We ran rev-vdW-DF2//r2SCAN+rVV10 on the etch step (*Si)2SiBr2 + Br(g) → (*Si)SiBr3 + *Si• (Br• breaking the Si-Si back bond; once the site has reacted with 1 Br2) on Si(100)-(2×1), with one Br on each dimer atom (1.18 nm² cell) (remark: r2SCAN+rVV10 missed its lab check on barriers; includes the strain of a crowded layer; its electronic state is in doubt; one ligand starts as a bridge to another atom; other bonds change too; semilocal DFT tends to lower or remove radicals' barriers) and found that its reverse barrier is 1.19 eV.

We ran CCSD(T)//ωB97X-D3(BJ) on the gas-phase dissociative ionization e⁻ + BMe2(Me-amd) → BMe2 + Me-amd⁺ (rearranged) + 2 e⁻ (Me-amd: N,N'-dimethylacetamidinato) (remark: not checked against measurements) and found that its thermochemical threshold energy at 0 K is 13.40 eV.

We ran ωB97M-V//r2SCAN+rVV10 on the ligand transfer F* + SiBr4 → Br* + SiFBr3, which hands Br to a top In atom (originally bonded to 3 O and 3 F) on fluorinated (111)-oriented slab of bixbyite In2O3 with 3.4 × 10¹⁴ fluorine atoms per cm² (1.78 nm² cell) (remark: not checked against measurements) and found that its reaction energy (from the separated reactants to the separated products) is -1.14 eV, its reaction energy (from the separated reactants to the adsorbed products, before desorption) is -1.76 eV and its desorption energy of the gaseous product is 0.62 eV.

We ran transition-state theory on rev-vdW-DF2//r2SCAN+rVV10 on the reaction SiH3CH3(g) → SiH2CH3* + H* (dissociative adsorption; SiH2CH3 goes to the C atom and H to the Si atom) at two bonded surface atoms (bare Si and bare C) on 4H-SiC(11-20) (rest of the surface covered with H) (1.07 nm² cell) (remark: r2SCAN+rVV10 missed its lab check on barriers) and found that its log10 of the rate of crossing the barrier in s⁻¹ (from the gas at 1 Torr, per free site, 1100 °C) is 2.4, its log10 of the rate of crossing the barrier in s⁻¹ (from the gas at 1 Torr, per free site, 1350 °C) is 2.4, its log10 of the rate of crossing the barrier in s⁻¹ (from the gas at 1 Torr, per free site, 1600 °C) is 2.4, its log10 of the rate constant of crossing the barrier in s⁻¹ (from the adsorbed state, 1100 °C) is 10.5, its log10 of the rate constant of crossing the barrier in s⁻¹ (from the adsorbed state, 1350 °C) is 10.7 and its log10 of the rate constant of crossing the barrier in s⁻¹ (from the adsorbed state, 1600 °C) is 10.8.

When the reaction Cu(vtms)* → Cu* + vtms* on Al/Cu-terminated θ-CuAl2(101) (vtms: vinyltrimethylsilane, SiC5H12) is calculated with rev-vdW-DF2 (remark: this method puts whole depositions too far uphill), the reaction energy (each species adsorbed separately) is -0.04 eV.

We ran rev-vdW-DF2 on r2SCAN+rVV10 geometries on one He atom in amorphous TiSi2O6 (at one cell's bottleneck, in a ring of 3 Ti, 3 Si and 6 O atoms, centred 2.26 Å from the nearest atom of the undisturbed glass, closest contact He to O 2.40 Å) (remark: not checked against measurements; a learned potential made the glass; counted from a lower form of the glass) and found that its barrier to diffusion (highest point of the easiest path through the glass, relative to the lowest site) is 0.34 eV.

We ran TASK on C on O's site near the interface of amorphous HfO2 on amorphous In2O3 (2.3 Å into the amorphous In2O3 from interface 1) (remark: one site in one model; shallow levels aren't counted; includes a wider rearrangement of the stack) and found that its stable charge across the gap of amorphous In2O3 is 6 e.

When the reaction Ir(C2H4)2(acac)* → Ir(C2H4)2* + acac* on Ir(111) precovered with 6.2 CH3 per nm² (1.61 nm² cell, acac: acetylacetonate) is calculated with RPBE//rev-vdW-DF2, the energy of the transition state relative to the gas-phase reactant is 5.01 eV.

We ran r2SCAN ΔSCF on r2SCAN+rVV10 geometries on a Zn atom (in C2H5Zn; bonded to C, and to 2 Cl of the surface) of reacted ZnEt2 (split into C2H5ClZn (with Cl from the slab, on Cl) and C2H5 (on Ge)) on Si0.5Ge0.5(100)-2×1 with 1 ML of Cl (one on every dimer atom) (coverage 0.82 per nm²) (remark: its lab check passed, but had no case like this; one random arrangement of the alloy; its calibration, in a metal, may not carry over; other products may be lower) and found that its core-level Zn 2p3/2 binding energy (from the vacuum level of the adsorbate-free surface, calibrated to one measured line) is 1027.99 eV.

We ran rev-vdW-DF2 on the H in-diffusion saddle point for the Al termination of Al3Ti(110) (the most weakly bound atom of an adsorbed layer of 10.0 H atoms/nm² (7 per cell), with the others left on the surface, between its most stable site up to 2.15 Å deep and that 2.15 to 5 Å deep) and found that its height of H above the clean surface's top atoms is -3.92 Å, its distance from H to the nearest Al is 1.69 Å, its distance from H to the nearest other H of the layer is 4.88 Å and its Bader charge of H is -0.98 e.

We ran HSE06 hybrid DFT on Ge migration by the interstitial mechanism in wurtzite BeO (space group P63mc) (path: the lowest for long-range travel within one plane, charge 0) (remark: a rival form or path lies close; not checked against measurements) and found that its lowest principal value of the saddle's elastic dipole less the ground state's orientation average (positive if it expands the crystal) is -11.9 eV, its middle principal value of the saddle's elastic dipole less the ground state's orientation average (positive if it expands the crystal) is 11.6 eV and its highest principal value of the saddle's elastic dipole less the ground state's orientation average (positive if it expands the crystal) is 15.7 eV.

We ran rev-vdW-DF2 on H2* dissociation to 2 H* on CH2CHCHCH2/Mo(110) at a coverage of 1.8 CH2CHCHCH2/nm² (1.12 nm² cell) (remark: the layer has a lower arrangement that the search missed) and found that its H-H distance in the transition state (breaking bond) is 1.08 Å, its magnitude of the transition state's imaginary frequency (rigid slab) is 836 cm-1, its net Bader charge on the adsorbate in the transition state is -0.35 e and its zero-point correction to the forward barrier is -0.08 eV.

When amorphous gallium zinc oxide (Ga:Zn = 1:2 in atomic ratio) with interstitial oxygen (at a site where it rests at charge 0 as a peroxide ion, with O bonded to Zn at 1.97 Å, Zn at 2.04 Å, Zn at 2.20 Å, and O bonded to Zn at 2.01 Å, Ga at 2.20 Å, Zn at 2.50 Å) is calculated with HSE06 hybrid DFT (remark: a learned potential made the glass; not checked against measurements, and a related check on crystals missed; a single hole may be bound too weakly; one site in one model), the transition level below conduction band (-1/-2) is 1.58 eV and the transition level above valence band (-1/-2) is 1.22 eV.

We ran HSE06 hybrid DFT on N on Ga's site in wurtzite GaN (space group P63mc) (charge -2, spin 1, about C1 symmetry) (remark: such values missed their lab check; the state is in doubt; the ground state is unsure; not corrected for spin contamination) and found that its zero-field splitting D (spin-spin part only) is 22215 MHz and its size of the zero-field splitting E (spin-spin part only) is 703 MHz.

We ran r2SCAN meta-GGA on AlAs (space group F-43m) (under a constant hydrostatic tension of 2 GPa, in shear on (111) along [11-2], other stresses relaxed, stress and strain counted from the hydrostatic state) and found that its distance between the Al-As neighbours that the load stretches most (at 0% shear strain) is 2.480 Å, its distance between the Al-As neighbours that the load stretches most (at 1.4% shear strain) is 2.481 Å, its distance between the Al-As neighbours that the load stretches most (at 3.5% shear strain) is 2.481 Å, its distance between the Al-As neighbours that the load stretches most (at 7% shear strain) is 2.485 Å, its distance between the Al-As neighbours that the load stretches most (at 10.5% shear strain) is 2.489 Å and its distance between the Al-As neighbours that the load stretches most (at 14% shear strain) is 2.495 Å.

We ran DD-PBE0 on HSE06 geometries on F on O's site next to Ti on Hf's site in HfZrO4 (space group Pc) (polar orthorhombic phase, Hf and Zr in alternate (001) planes, charge 0, spin 1/2, on the O site with 2 Hf and 1 Zr at a mean 2.11 Å, about C1 symmetry, nucleus: Ti with 6 O at 2.02 to 2.43 Å and 1 F at 2.15 Å, part of the defect and with the most spin) (remark: transition-metal guests' couplings missed their lab check; the orbital term is left out, and may be large) and found that its axial ⁴⁷Ti hyperfine coupling b (A∥ = a + 2b) is 17.7 MHz.

We ran CCSD(T)//ωB97X-D3(BJ) on the gas-phase dissociation GaCpCl2 → GaCl2 + Cp (remark: not checked against measurements) and found that its bond dissociation energy at 0 K is 2.73 eV.

When an O atom (bonded to 2 In and 1 Ga; 3.46 Å from the defect) at interstitial H (charge -1; as a hydroxyl; nearest metals Ga at 2.5 Å, In at 2.5 Å, In at 2.9 Å, In at 2.9 Å and Ga at 2.9 Å) in In-Ga-O in the amorphous phase (In:Ga at. ratio 2:1) is calculated with r2SCAN meta-GGA (remark: not checked against measurements; a learned potential made the glass; metals trap two of the electrons, and in HSE06 such forms are almost never as stable as charge +1; includes a lasting rearrangement of the glass; without the cell's charged background, about 0.2 eV higher per unit of positive charge; with the core hole its sign may differ), the initial-state O 1s binding-energy shift (relative to its element's mean in the defect-free film) is 0.12 eV and the initial-state O 1s binding-energy shift (relative to the same atom without the defect) is 0.07 eV.

We ran HSE06 on r2SCAN geometries on a Ga atom (bonded to 4 O; 3.26 Å from the defect) at an O vacancy (charge +2; the missing O was bonded to 2 Ga and 2 Zn; nearest metals Zn at 2.1 Å, Ga at 2.5 Å, Zn at 2.5 Å, Ga at 3.3 Å and Ga at 3.3 Å) in a-InGaZnO (In:Ga:Zn = 1:3:6) (remark: such values missed their lab check; a learned potential made the glass; includes a lasting rearrangement of the glass) and found that its quadrupole coupling C_Q of ⁷¹Ga is 9.6 MHz.

We ran BEEF-vdW on rev-vdW-DF2 geometries on an ordered monolayer of the alcohol C10H5F17O (R-OH → RO* + ½ H2, R = 1H,1H,2H,2H-perfluorodecyl) on pristine Ni(111) (2.4 molecules per nm², 1 per cell) (remark: not checked against measurements; uncertain by about 0.2 μB) and found that its change in the ferromagnetic slab's spin moment on coating is 0.1 μB per molecule.

When NH3 attack on a WO2(OH)-OWO2OH cluster representing WO3 with W–O bond rupture in aqueous medium (3 further explicit waters, etchant at 1 mol/L, a path on which the metal first binds the new group) is calculated with ωB97M-V/SMD//B3LYP-D4 (remark: this method missed its lab check; includes the metal's uptake of water; the metal may hold too few waters; forms with a further bridge, which can be much lower, were left out), the electronic energy of the reactant complex relative to the separated reactants is -164.7 kJ/mol, the electronic energy of the first transition state relative to the separated reactants (W-N forms) is -97.5 kJ/mol, the electronic energy of the intermediate relative to the separated reactants (with the bond whole and a new group other than water on the metal) is -149.3 kJ/mol and the electronic energy of the second transition state relative to the separated reactants (W-O breaks) is -105.3 kJ/mol.

We ran ωB97M-V/C-PCM//B3LYP-D4 on the aqueous reaction H3PO4 + Ga(OH)2(NHGaF2(H2O))(H2O) → P(O)(OH)2(OGaF2(H2O)) + Ga(OH)2(NH2)(H2O) (undissociated molecules at 1 mol/L in pure water, no explicit solvent) (remark: checked against only a few measurements) and found that its Gibbs energy of reaction at 25 °C is -28.9 kJ/mol.

When cerium-doped tetragonal-phase ZrO2 (P42/nmc), doping level 6.25% of cation sites (clamped to the polar phase's (001) plane at +2% biaxial strain, in its own lowest orientation, one quasi-random Zr30Ce2O64 cell) is calculated with DFT (PBEsol) (remark: the same calculation in r2SCAN+rVV10 missed its lab check; the tetragonal cell is distorted, and is tetragonal only on average), the energy relative to the polar Pca21 film is -27.0 meV per formula unit.

We ran r2SCAN+rVV10 on an O atom (in C5H7O2; bonded to C, and to Al of the surface; one of 2 alike) of reacted acetylacetone (enol) (split into C5H7O2 (on Al) and H (on O)) on pristine surface of amorphous Al2O3 (coverage 0.90 per nm²) (remark: one small patch, and a learned potential made the glass; other products may be lower) and found that its bond length O-C is 1.28 Å, its bond length O-Al (to the surface) is 1.81 Å and its height above the adsorbate-free surface's top heavy atom is 1.0 Å.

When the transition state for diffusion of N into the Ru(10-11) surface (1.5 N atoms/nm², between its most stable site up to 2.15 Å deep and that 2.15 to 4.3 Å deep) is calculated with rev-vdW-DF2, the largest displacement of a host atom is 0.30 Å and the strain energy of the host lattice is 1.55 eV.

We ran TASK on Si_C near the nitrided SiO2/4H-SiC(11-20) interface (6.8 Å into the 4H-SiC from interface 2, at a site bonded to 4 Si) (remark: one site in one model; one charge is only metastable; the same calculation in HSE06 missed its lab check) and found that its transition level above valence band of 4H-SiC (+2/+1) is -0.35 eV.

When the gas-phase reaction MoF5I + HI → MoF4I2 + HF is calculated with transition-state theory with Eckart tunneling on ωB97M-V//ωB97X-D3(BJ) (remark: this method missed its lab check on rates), the log10 of the rate constant in cm³ molecule⁻¹ s⁻¹ (100 °C, high-pressure limit) is -25.3, the log10 of the rate constant in cm³ molecule⁻¹ s⁻¹ (200 °C, high-pressure limit) is -22.8, the log10 of the rate constant in cm³ molecule⁻¹ s⁻¹ (300 °C, high-pressure limit) is -21.1 and the log10 of the rate constant in cm³ molecule⁻¹ s⁻¹ (400 °C, high-pressure limit) is -19.9.

We ran r2SCAN (VASP) on O on Ge's site at the intrinsic stacking fault on (111) in Ge (space group Fd-3m) (charge 0) (remark: not checked against measurements) and found that its segregation energy (on the site nearest the fault plane, negative if bound) is -0.135 eV and its change in the fault energy per 1% of sites (estimated for a dilute random solution) is -6.9 mJ/m².

When an ordered monolayer of the alkyne C10H18 (R-C≡CH → RCC* + ½ H2, R = octyl) on pristine Rh(111) (4.02 molecules per nm², 1 per cell) is calculated with rev-vdW-DF2, the number of gauche bonds in the tails is 0 per cell, the mean number of bonds to the surface is 5 per molecule and the mean bond length from the molecule's C to the surface's Rh is 2.10 Å.

When gaseous WCl5(OtBu) (name: (tert-butoxo)pentachlorotungsten) is calculated with binary-encounter-Bethe (BEB) theory on G0W0 levels//ωB97X-D3(BJ) (remark: not checked against measurements), the peak total electron-impact ionization cross section is 35.2 Å² and the electron energy at the peak of the ionization cross section is 72 eV.

When interstitial P in monoclinic HfO2 (space group P21/c) (charge +3) is calculated with PBEsol (partly with r2SCAN force constants) + T-matrix (remark: not checked against measurements; the defect's scattering is probably a little low; a charged defect's resonance can depend on the cell's size; the host's anharmonic force constants fit less well than usual), the lowest resonant phonon-scattering frequency (sharp or broad, from the scattering phase shifts) is 4.5 THz.

When an O atom (bonded to 1 In and 2 Ga; to 3 Ga without the defect; 1.89 Å from the defect) at an O vacancy (charge +2; the missing O was bonded to 2 In and 1 Ga; nearest metals In at 1.6 Å, Ga at 2.6 Å, In at 2.6 Å, Ga at 3.1 Å and Ga at 3.6 Å) in In-Ga-O in the amorphous phase (In:Ga at. ratio 1:2) is calculated with LAK on r2SCAN geometries (remark: such values missed their lab check; a learned potential made the glass; includes a lasting rearrangement of the glass), the quadrupole coupling C_Q of ¹⁷O is 6.75 MHz.